{"compound": "AlN (wurtzite), La content 8.33% of cation sites", "system": "stress-free, one quasi-random Al44La4N48 cell, single domain", "method": "GGA-PBEsol", "remark": "not checked against measurements", "e33 [C m⁻²]": 1.61, "e31 [C m⁻²]": -0.63, "e15 [C m⁻²]": -0.47, "piezoelectric modulus e31,f of a laterally clamped film [C m⁻²]": -1.19}
{"compound": "polar orthorhombic (Pca21) Hf0.5Zr0.5O2 with Ce on 12.5% of the cation sites", "system": "(001) film at -2% biaxial strain, one quasi-random Hf14Zr14Ce4O64 cell, single domain, axis 1 the long one and 3 along the polarization as counted from fluorite", "method": "r²SCAN", "remark": "not checked against measurements", "e33 [C m⁻²]": -0.75, "e31 [C m⁻²]": -0.80, "e32 [C m⁻²]": -1.50, "e15 [C m⁻²]": 0.01, "e24 [C m⁻²]": 0.79}
{"compound": "GaN (wurtzite), Sc content 50% of cation sites", "system": "(0001) film at +1% biaxial strain, one quasi-random Ga24Sc24N48 cell, single domain", "method": "r²SCAN", "remark": "not checked against measurements", "e33 [C m⁻²]": 3.03, "e31 [C m⁻²]": -0.56, "e15 [C m⁻²]": -0.12, "piezoelectric modulus e31,f of a laterally clamped film [C m⁻²]": -3.35}
{"compound": "hafnium-doped wurtzite Al0.75Sc0.25N (6.25% of the cation sites) with 2.08% compensating cation vacancies", "system": "(0001) film at 0% biaxial strain, one quasi-random Al32Sc12Hf3N48 cell, single domain", "method": "r2SCAN+rVV10", "remark": "not checked against measurements", "e33 [C m⁻²]": 2.72, "e31 [C m⁻²]": -0.68, "e15 [C m⁻²]": -0.21, "piezoelectric modulus e31,f of a laterally clamped film [C m⁻²]": -2.26}
{"compound": "ZnO (wurtzite), Mg content 66.7% of cation sites", "system": "stress-free, one quasi-random Mg32Zn16O48 cell, single domain", "method": "DFT-LDA", "remark": "not checked against measurements", "e33 [C m⁻²]": 1.70, "e31 [C m⁻²]": -0.70, "e15 [C m⁻²]": -0.46, "piezoelectric modulus e31,f of a laterally clamped film [C m⁻²]": -1.80}
{"compound": "wurtzite AlN with Gd on 16.7% of the cation sites", "system": "(0001) film at -1% biaxial strain, one quasi-random Al40Gd8N48 cell, single domain", "method": "r²SCAN", "remark": "not checked against measurements", "e33 [C m⁻²]": 1.34, "e31 [C m⁻²]": -0.70, "e15 [C m⁻²]": -0.47, "piezoelectric modulus e31,f of a laterally clamped film [C m⁻²]": -1.19}
{"compound": "wurtzite AlN with Sc on 27.1% of the cation sites", "system": "(0001) film at +1% biaxial strain, one quasi-random Al35Sc13N48 cell, single domain", "method": "DFT-LDA", "remark": "not checked against measurements", "e33 [C m⁻²]": 2.89, "e31 [C m⁻²]": -0.78, "e15 [C m⁻²]": -0.22, "piezoelectric modulus e31,f of a laterally clamped film [C m⁻²]": -2.82}
{"compound": "GaN (wurtzite), Sc content 41.7% of cation sites", "system": "stress-free, one quasi-random Ga28Sc20N48 cell, single domain", "method": "r²SCAN", "remark": "not checked against measurements", "e33 [C m⁻²]": 1.86, "e31 [C m⁻²]": -0.53, "e15 [C m⁻²]": -0.22, "piezoelectric modulus e31,f of a laterally clamped film [C m⁻²]": -1.67}
{"compound": "polar orthorhombic (Pca21) ZrO2 with Si on 12.5% of the cation sites, with the dopants filling adjacent cation planes in turn, normal to the polar phase's a axis", "system": "stress-free, Zr28Si4O64 cell, single domain, axis 1 the long one and 3 along the polarization as counted from fluorite", "method": "DFT-LDA", "remark": "not checked against measurements; functionals disagree widely", "e33 [C m⁻²]": -2.02}
{"compound": "wurtzite AlN with Y on 33.3% of the cation sites", "system": "(0001) film at +1% biaxial strain, one quasi-random Al32Y16N48 cell, single domain", "method": "r2SCAN+rVV10", "remark": "not checked against measurements", "e33 [C m⁻²]": 2.25, "e31 [C m⁻²]": -0.75, "e15 [C m⁻²]": -0.35, "piezoelectric modulus e31,f of a laterally clamped film [C m⁻²]": -1.96}
{"compound": "polar o-HfO2 with 9.38% of the cations replaced by Pb and 4.69% of the O sites left vacant as compensation", "system": "stress-free, one quasi-random Hf29Pb3O61 cell, single domain, axis 1 the long one and 3 along the polarization as counted from fluorite", "method": "r²SCAN", "remark": "not checked against measurements", "e33 [C m⁻²]": -1.42, "e31 [C m⁻²]": -2.23, "e32 [C m⁻²]": -2.02, "e15 [C m⁻²]": -0.42, "e24 [C m⁻²]": 0.44}
{"compound": "w-Al0.67Sc0.33N with 12.5% O on the anion sublattice and 4.17% compensating vacancies on the cation sublattice", "system": "stress-free, one quasi-random Al30Sc16N42O6 cell, single domain", "method": "r²SCAN", "remark": "not checked against measurements", "e33 [C m⁻²]": 2.37, "e31 [C m⁻²]": -0.60, "e15 [C m⁻²]": -0.21, "piezoelectric modulus e31,f of a laterally clamped film [C m⁻²]": -2.03}
{"compound": "polar o-HfO2 with 6.25% of the cations replaced by Gd and 1.56% of the O sites left vacant as compensation", "system": "stress-free, one quasi-random Hf30Gd2O63 cell, single domain, axis 1 the long one and 3 along the polarization as counted from fluorite", "method": "GGA-PBEsol", "remark": "not checked against measurements", "e33 [C m⁻²]": -1.33, "e31 [C m⁻²]": -1.36, "e32 [C m⁻²]": -1.38, "e15 [C m⁻²]": -0.20, "e24 [C m⁻²]": 0.64}
{"compound": "AlN (wurtzite), Sc content 50% of cation sites", "system": "(0001) film at +2% biaxial strain, one quasi-random Al24Sc24N48 cell, single domain", "method": "r²SCAN", "remark": "not checked against measurements", "e33 [C m⁻²]": 4.61, "e31 [C m⁻²]": -0.90, "e15 [C m⁻²]": -0.03, "piezoelectric modulus e31,f of a laterally clamped film [C m⁻²]": -6.46}
{"compound": "Al0.75Sc0.25N (wurtzite), Y content 8.33% of cation sites", "system": "(0001) film at +2% biaxial strain, one quasi-random Al32Sc12Y4N48 cell, single domain", "method": "GGA-PBEsol", "remark": "not checked against measurements", "e33 [C m⁻²]": 3.17, "e31 [C m⁻²]": -0.75, "e15 [C m⁻²]": -0.18, "piezoelectric modulus e31,f of a laterally clamped film [C m⁻²]": -3.19}
{"compound": "wurtzite Al0.67Sc0.33N co-doped with Ti on 8.33% of cation sites and C on 8.33% of anion sites", "system": "stress-free, one quasi-random Al28Sc16Ti4C4N44 cell, single domain", "method": "r2SCAN+rVV10", "remark": "not checked against measurements", "e33 [C m⁻²]": 2.90, "e31 [C m⁻²]": -0.75, "e15 [C m⁻²]": -0.18, "piezoelectric modulus e31,f of a laterally clamped film [C m⁻²]": -2.89}
{"compound": "polar orthorhombic (Pca21) Hf0.5Zr0.5O2 with Ge on 6.25% of the cation sites", "system": "(111) film at -1% biaxial strain, one quasi-random Hf15Zr15Ge2O64 cell, single domain, axis 1 the long one and 3 along the polarization as counted from fluorite", "method": "GGA-PBEsol", "remark": "not checked against measurements", "e33 [C m⁻²]": -1.91, "e31 [C m⁻²]": -2.20, "e32 [C m⁻²]": -1.95, "e15 [C m⁻²]": -0.39, "e24 [C m⁻²]": 0.90}
{"compound": "ZrO2 in the polar orthorhombic Pca2_1 structure doped with Si at 6.25% of cation sites and containing uncompensated O vacancies at 3.12% of O sites", "system": "stress-free, one quasi-random Zr30Si2O62 cell, single domain, axis 1 the long one and 3 along the polarization as counted from fluorite", "method": "DFT-LDA", "remark": "not checked against measurements", "e33 [C m⁻²]": -1.40, "e31 [C m⁻²]": -0.77, "e32 [C m⁻²]": -1.07, "e15 [C m⁻²]": -0.02, "e24 [C m⁻²]": 0.81}
{"compound": "Ga0.75Sc0.25N (wurtzite), B content 2.08% of cation sites", "system": "stress-free, one quasi-random Ga35Sc12BN48 cell, single domain", "method": "r²SCAN", "remark": "not checked against measurements", "e33 [C m⁻²]": 1.43, "e31 [C m⁻²]": -0.49, "e15 [C m⁻²]": -0.23, "piezoelectric modulus e31,f of a laterally clamped film [C m⁻²]": -1.12}
{"compound": "Al0.75Sc0.25N (wurtzite), Gd content 16.7% of cation sites", "system": "stress-free, one quasi-random Al28Sc12Gd8N48 cell, single domain", "method": "r2SCAN+rVV10", "remark": "not checked against measurements", "e33 [C m⁻²]": 2.34, "e31 [C m⁻²]": -0.72, "e15 [C m⁻²]": -0.34, "piezoelectric modulus e31,f of a laterally clamped film [C m⁻²]": -2.17}
{"compound": "polar orthorhombic (Pca21) HfO2 with Sr on 3.12% of the cation sites and compensating vacancies on 1.56% of the O sites", "system": "stress-free, one quasi-random Hf31SrO63 cell, single domain, axis 1 the long one and 3 along the polarization as counted from fluorite", "method": "DFT-LDA", "remark": "not checked against measurements", "e33 [C m⁻²]": -1.46, "e31 [C m⁻²]": -1.16, "e32 [C m⁻²]": -1.45, "e15 [C m⁻²]": -0.15, "e24 [C m⁻²]": 0.63}
{"compound": "Zn and Si co-doped wurtzite GaN (16.7% and 16.7% of cation sites, respectively)", "system": "(0001) film at 0% biaxial strain, one quasi-random Ga32Zn8Si8N48 cell, single domain", "method": "DFT-LDA", "remark": "not checked against measurements", "e33 [C m⁻²]": 0.79, "e31 [C m⁻²]": -0.45, "e15 [C m⁻²]": -0.31, "piezoelectric modulus e31,f of a laterally clamped film [C m⁻²]": -0.66}
{"compound": "AlN (wurtzite), La content 33.3% of cation sites", "system": "(0001) film at -3% biaxial strain, one quasi-random Al32La16N48 cell, single domain", "method": "DFT-LDA", "remark": "not checked against measurements; functionals disagree widely", "e33 [C m⁻²]": 0.68}
{"compound": "polar o-HfO2 co-doped with cation-site Ta (12.5%) and anion-site N (6.25%)", "system": "stress-free, one quasi-random Hf28Ta4O60N4 cell, single domain, axis 1 the long one and 3 along the polarization as counted from fluorite", "method": "r²SCAN", "remark": "not checked against measurements", "e33 [C m⁻²]": -1.12, "e31 [C m⁻²]": -2.19, "e32 [C m⁻²]": -1.57, "e15 [C m⁻²]": -0.40, "e24 [C m⁻²]": 0.69}